DFT results

compound	symmetry	case	method	remark	result
trigonal ordered HfTa₀.₅Nb₁.₅C₃	P-3m1, no. 164	neutral vacancy on the C sublattice (next to 3 Hf and 3 Nb), 48-atom supercell	vdW-DF3-opt2	-	density of states within about 0.4 eV of the Fermi level 0.325 states/eV per atom
orthorhombic copper indium hafnium oxide CuInHfO₄	Pmc2₁, no. 26	-	r2SCAN	-	density of states within about 0.4 eV of the Fermi level 0.202 states/eV per atom
VCoSi	P-62m	neutral V-on-Co antisite, 27-atom cell	mBEEF	doubtful	density of states within about 0.4 eV of the Fermi level 0.652 states/eV per atom; spin polarisation near the Fermi level 17.89 %; net spin moment of the cell 7.118 μB; largest spin moment on one atom 1.454 μB
tetragonal Y-Cu compound Y₃Cu	P4/mmm, no. 123	Au dopant on a Cu site, Au doping level: 12.5%	r2SCAN	-	density of states within about 0.4 eV of the Fermi level 1.262 states/eV per atom
rhombohedral Sc₈P₃S₄O	R-3m, no. 166	-	AM05	-	density of states within about 0.4 eV of the Fermi level 0.401 states/eV per atom
La6SbTe3S2	C2/m	Se substituting for S, 1 in 6	r2SCAN+D4	-	density of states within about 0.4 eV of the Fermi level 0.521 states/eV per atom
cubic gold copper silicide AuCuSi	F-43m, no. 216	Pt dopant on a Cu site, 1/8 substitution	r2SCAN	-	density of states within about 0.4 eV of the Fermi level 0.359 states/eV per atom
orthorhombic Ti₂NbNi₃Cu₃Al₃	Imm2, no. 44	-	r2SCAN	-	density of states within about 0.4 eV of the Fermi level 0.353 states/eV per atom; shear modulus (Hill average) 68.24 GPa; Young's modulus (Hill average) 180.7 GPa; energy of mixing from TiNiCuAl and NbNiCuAl in the F-43m structure -15.73 meV/atom; Poisson's ratio (Hill average) 0.324; longitudinal speed of sound in a polycrystal 6.247 km/s
tetragonal Ta-Nb-V compound Ta₄Nb₃V	P4/mmm, no. 123	Mo dopant on a Nb site (14-fold site), 1/12 substitution	r2SCAN	-	density of states within about 0.4 eV of the Fermi level 1.345 states/eV per atom
Ba3Ca	C2/m	-	PBEsol	-	density of states within about 0.4 eV of the Fermi level 1.746 states/eV per atom
orthorhombic Mg-Zr-Co compound MgZrCo	Cmcm, no. 63	neutral antisite Mg on the Co sublattice, 36-atom supercell	HSE12s	-	density of states within about 0.4 eV of the Fermi level 0.457 states/eV per atom
CaPtPdAl2	P4/nmm	neutral Al vacancy (5-fold site), 30-atom cell	PBEsol	-	density of states within about 0.4 eV of the Fermi level 0.452 states/eV per atom
cubic Ni-Cu-In compound Ni₄CuIn	F-43m, no. 216	neutral H interstitial defect, 24-atom supercell	optB88-vdW	not the ground state; doubtful	density of states within about 0.4 eV of the Fermi level 0.931 states/eV per atom
monoclinic Ti-Mo-Al compound TiMo₂Al₈	Cm, no. 8	Ta dopant on a Ti site, 1/5 substitution	HSE06	-	density of states within about 0.4 eV of the Fermi level 0.272 states/eV per atom
Sc3Te4	Cmmm	Zr substituting for Sc (site 1 of 2), 1 in 12	r2SCAN	-	density of states within about 0.4 eV of the Fermi level 0.417 states/eV per atom
hexagonal zirconium(IV) telluride	P6₃mc, no. 186	Y dopant on a Zr site, Y doping level: 25%	rSCAN	-	density of states within about 0.4 eV of the Fermi level 0.323 states/eV per atom